Computed values

crystal	case	functional	outward normal displacement Δz of TiH at 125.8 fs [angstrom]
initially bare TiN(100), then modified (added H: 2.8 per nm²)	recoil ejection of TiH from the surface, kick along the outward normal to the group TiH as a whole, which has 5 Ti-N bonds to the surface and whose Ti lies 1.74 Å below the highest atom, 0.71 nm² cell at 0 K, one trajectory after a recoil of 8.873 eV	r2SCAN molecular dynamics	3.52